First-principles data

With HSE06+D3(BJ)//r2SCAN+rVV10, we obtain for Sb6 cluster adsorbed on monolayer WSe2 (putative global minimum, unreacted with the surface) (remark: the same calculation in r2SCAN+rVV10 missed its lab check) an energy gain per atom on clustering of isolated adatoms (positive if clustering is favorable) of 2.07 eV, an Eb/n relative to isolated gas-phase atoms (positive = bound) of 2.56 eV and a reaction energy for dissociation into adsorbed fragments of 4 and 2 atoms of 1.50 eV.

Calculations on an O atom (bonded to 2 In and 1 Ga; 2.71 Å from the defect) at an O vacancy (charge +2; the missing O was bonded to 2 In and 1 Ga; nearest metals Ga at 2.2 Å, In at 2.5 Å, In at 2.6 Å, Ga at 3.1 Å and In at 3.4 Å) in In-Ga-Zn oxide (amorphous, 1:4:1 metal atomic ratio) with HSE06 on r2SCAN geometries (remark: such values missed their lab check; a learned potential made the glass) yield a ¹⁷O quadrupole coupling constant (C_Q) of 5.43 MHz.

With r2SCAN+rVV10, we obtain for bis(ethylbenzene)molybdenum adsorbed on a full inhibitor layer of butanethiol (bound by BuSH → C4H9S* + ½ H2; 5.9 per nm²), less one molecule per cell, on bare molybdenum(110) (lateral cell area: 1.54 nm²) (remark: not checked against measurements; a structure isn't fully relaxed) a molecular adsorption energy, E(surface + molecule) − E(surface) − E(molecule) of -0.65 eV.

With vdW-DF2, we obtain for H2Se on the 0.25 ML fcc-O (2×2) precovered Ir(111) surface (intact molecule, surface coverage 0.98 nm^-2) a shortest Se_ads–Ir_surf bond distance of 2.61 Å.

With rev-vdW-DF2, we obtain for the reaction ScI3* + H* → ScI2* + HI* on Sc/Si-terminated ScSi(010) (axes c < a < b) (remark: this method puts whole depositions too far uphill) a reaction energy relative to isolated adsorbed species, without coadsorbate interactions of 2.87 eV.

Calculations on an O atom (bonded to 4 In; 3.58 Å from the defect) at an O vacancy holding one H (charge -1; as H on metal; the missing O was bonded to 3 In; nearest metals In at 2.1 Å, In at 2.1 Å, In at 2.2 Å, Ga at 3.3 Å and In at 3.3 Å) in amorphous In-Ga-Zn oxide (In:Ga:Zn = 2:1:2) with HSE06 on r2SCAN geometries (remark: such values missed their lab check; a learned potential made the glass; metals trap two of the electrons, and in HSE06 such forms are almost never as stable as charge +1) yield a ¹⁷O quadrupole coupling constant (C_Q) of -2.84 MHz.

With HSE06 (relaxed in HSE06), we obtain for N on O's site in amorphous In-Ga-Zn oxide (In:Ga:Zn = 2:1:1) (at an O site originally bonded to Ga at 1.84 Å, Zn at 1.86 Å, In at 2.14 Å, Fermi level at the conduction band minimum, against ½N2 and ½O2) (remark: a learned potential made the glass; not checked against measurements, and a related check on crystals missed; one site in one model; includes a lasting rearrangement of the glass) an E_f (q = +1) of 4.78 eV.

With HSE06 hybrid DFT, we obtain for a vacancy of Ge next to a vacancy of Si in zinc-blende SiGe (F-43m) (an ordered alloy, charge -2, spin 1, about Cs symmetry, nucleus: Si with 4 Ge at 2.40 to 2.44 Å, 4.33 Å from the atom with the most spin, mean of 4 alike) an integrated spin magnetization in the atom's Voronoi volume of 0.061 electrons, an atomic s spin population ρs (PAW sphere) of 0.004 electrons, a p-projected spin magnetization within the atom's PAW sphere of 0.018 electrons and a d contribution to the site's PAW-sphere spin magnetisation of 0.003 electrons.

With r2SCAN meta-GGA, we obtain for a free-standing 0.73 nm thick (11-20) film of TaN (P-6m2) (5 atomic layers, 300 K, current along [1-100]) (remark: not checked against measurements; magnetic here, unlike the bulk, perhaps spuriously; functionals differ widely on its moments; very sensitive to the Fermi level) a ballistic conductance per unit width of 1.21 G₀/nm, a ballistic conductance normalised to cross-sectional area of 0.128 ×10¹⁵ S/m², a Sharvin conductance per unit area relative to the bulk value of 3.57, a σ/σ_bulk in the constant relaxation time approximation with τ = τ_bulk of 1.12 and a fraction of the ballistic conductance carried by the more conductive spin channel of 51 %.

With r2SCAN ΔSCF on r2SCAN+rVV10 geometries, we obtain for a surface O atom (bonded to 2 H and Zn; donating an H bond to Br, donating an H bond to O; 0.6 Å above the adsorbate-free surface's top heavy atom) beside reacted HBr (split into Br (on Zn) and H (on O)) on hydroxyl-covered wurtzite-type ZnO(0001) bearing 5.6 bridge-bonded OH groups per square nanometer (coverage 0.92 × 10¹⁴ cm⁻²) (remark: its lab check passed, but had no case like this; the slab has an unscreened polarization field; other products may be lower) a screening component of the substrate-referenced oxygen 1s binding-energy shift of 1.75 eV.

With r2SCAN+rVV10, we obtain for the reaction O-H* + SiH(NMe2)3 → O-SiH(NMe2)2* + HNMe2 (first ligand exchange) on hydroxylated α-Al2O3(0001), with 15.3 bridging OH per nm² (1.37 nm² cell) a ZPE correction to the transition state energy, referenced to the separated reactants of 0.05 eV and a change in zero-point energy from the separated reactants to the separated products of -0.03 eV.

With ωB97M-V/SMD//B3LYP-D4 with no outer waters, we obtain for the aqueous [Co(C2H7NO)(H2O)4]³⁺ ion (octahedral, singlet, ligand bound by 1 alcohol OH and 1 amine N, protonated at coordinated alcohol O; ligand, in any protonation state: ethanolamine) an E_HOMO of -12.173 eV, a LUMO energy (may be a diffuse state) of -1.293 eV, an implicit solvation energy of -1922.3 kJ mol⁻¹ and a dipole moment about the center of mass of 3.64 D.

With HSE06 hybrid DFT, we obtain for the B_{Si}-H_{i} complex in β-Si3N4 (overall spin moment 1 μB when the defect charge is -1, 0 μB when it is -2, metastable arrangement when it is -1) (remark: it has rearranged away from the named sites; one charge is never the lowest (negative U); the pair isn't bound at some charges) a double acceptor level (-2/-1) above Ev of 2.15 eV and a double acceptor level (-2/-1) below Ec of 3.62 eV.

Calculations on the reaction Ru(dmbd)(CO)3* → Ru(CO)3* + dmbd* on Ru(0001) precovered with 7.5 H per nm² (1.59 nm² cell, dmbd: 2,3-dimethylbutadiene) with r2SCAN+rVV10//rev-vdW-DF2 (remark: the same calculation in rev-vdW-DF2 missed its lab check on clean surfaces' barriers; DFT didn't follow the whole path) yield a transition-state energy relative to the gas-phase reactant of -2.68 eV.

With r2SCAN meta-GGA, we obtain for BN (F-43m) (stretched along [100], otherwise unconstrained) a small-strain Young's modulus of 763 GPa.

Calculations on polar orthorhombic (Pca21) ZrO2 with Ti on 6.25% of the cation sites ((111) film at +2% biaxial strain, one quasi-random Zr30Ti2O64 cell, uniform polarization reversal with oxygen crossing the cation planes, through Pbcm) with DFT (PBEsol) (remark: not checked against measurements) yield a switching barrier Eb of 146.8 meV per formula unit, a total energy change on polarization reversal with the dopant configuration frozen of 4.7 meV per formula unit and a spontaneous polarisation along c, taken as half the switched charge of 73.4 μC/cm².

With r2SCAN + spin-orbit coupling + Boltzmann transport with a constant mean free path, we obtain for LuIr2 (Fd-3m) (r2SCAN structure) (remark: not checked against measurements) a transverse ordinary magnetoresistance Δρ/ρ0 (three-axis mean, B × mean free path = 100 T·nm) of 2.0 %, a transverse ordinary magnetoresistance Δρ/ρ0 (three-axis mean, B × mean free path = 1000 T·nm) of 62 %, an orbital Δρ∥/ρ0 averaged over three axes at Bℓ = 100 T·nm of 0.48 % and an orbital Δρ∥/ρ0 averaged over three axes at Bℓ = 1000 T·nm of 8.5 %.

With transition-state theory on r2SCAN+rVV10, we obtain for the reaction Hf(NO3)4 → HfN4O12* (with its ring open) at a full inhibitor layer of butanethiol (bound by BuSH → C4H9* + S* + ½ H2; 2.7 per nm²) on bare W(110) (1.48 nm² cell, gas at 10 Pa) (remark: not checked against measurements; a product has no bond to the surface, and might desorb; an upper limit; other bonds change too; the adsorbed precursor is ionized, so this holds only at about one per cell; with estimated vibrations) a log10 of the site-normalised net rate (s⁻¹) at 150 °C, parallel reactions not considered of 4.1, a log10 of the site-normalised net rate (s⁻¹) at 250 °C, parallel reactions not considered of 4.0 and a log10 of the site-normalised net rate (s⁻¹) at 350 °C, parallel reactions not considered of 4.0.

Calculations on δ-Ni2Si(100) slab (cell axes b < a < c) with Ni termination and a SiH adsorbate layer (simulation cell of 1.05 nm² in the surface plane) with rev-vdW-DF2 yield a φ (coverage 11.5 nm⁻²) of 4.38 eV and an average net Bader charge on each adsorbate at 11.5 nm^-2 of 0.26 e.

With PBEsol on HSE06 geometries, we obtain for the Os_{i} defect in Si (charge 0, spin 1, about Td symmetry, nucleus: Si with 4 Si at 2.35 to 2.36 Å, 4.51 Å from the atom with the most spin, mean of 12 alike) (remark: the isotropic part lacks core polarization) a Fermi-contact hyperfine coupling a for silicon-29 of -10.9 MHz and a ²⁹Si anisotropic HFCC A_aniso (A∥ = A_iso + 2A_aniso) of -0.69 MHz.

Calculations on TiO2 (α-PbO2 prototype, 8 f.u.) with 1 Mg-for-Ti and 2 Ta-for-Ti substitutions (fully optimized lattice, most stable atomic arrangement found) with r2SCAN+rVV10 (remark: this method missed its lab check; these methods wrongly put other TiO2 phases below rutile; the α-PbO2-type cell's phonons weren't tested) yield a total energy with respect to the rutile phase of -22.0 meV per formula unit.

Calculations on the aq. reaction producing GeF(OH)(GeH3)(SiH3) + SiH4 from HF + Ge(OH)(GeH3)(SiH3)2 (solutes in molecular (undissociated) form, 1 M in pure water, implicit solvation only) with ωB97M-V/SMD//B3LYP-D4 (remark: checked against only a few measurements; the continuum hydrates HF too weakly) yield a ΔG of reaction (25 °C) of -60.8 kJ mol⁻¹ and an electronic reaction energy of -52.3 kJ mol⁻¹.

Calculations on Y- and Nb-codoped o-ZrO2 (Pca2₁), Y at 6.25% and Nb at 6.25% of the cation sublattice (zero pressure, one Zr28Y2Nb2O64 SQS) with DFT (PBEsol) (remark: not checked against measurements) yield an a of 5.262 Å, a unit-cell edge b of 5.059 Å and a lattice parameter c of 5.080 Å.

Calculations on inward migration of O at the IrSi(011) surface with Si termination (axes b < a < c, 1.3 O atoms/nm², from its most stable site up to 2.15 Å deep to that 2.15 to 4.3 Å deep) with RPBE on rescaled rev-vdW-DF2 geometries (remark: not checked against measurements) yield an overall barrier height excluding zero-point energy of 0.85 eV.